Calculated properties

crystal; case; method; ground-state q_Bader(O) [e]; change in O Bader charge relative to the perfect crystal [e]
m-HfO₂; aluminum substituting for hafnium paired with niobium substituting for hafnium, charge 0, atom: O with 1 Al at 2.02 Å, 1 Nb at 2.05 Å and 1 Hf at 2.13 Å, 2.0 Å from the defect; r2SCAN; -1.33; -0.04